DFT results

- free-standing (001) slab of polar orthorhombic (Pca21) ZrO₂ with 6 cation layers, polar axis along c, uptake of 2 NH₃ per face per 27 Å² cell, face polarity as cut: r2SCAN+rVV10 (remark: not checked against measurements; the film left that phase as it relaxed, and what it became depends on the search; sensitive to the arrangement of H; the k-mesh can miss a band edge) ionisation energy of the positively polarised face 3.82 eV, ionization energy of the negative polar surface 5.02 eV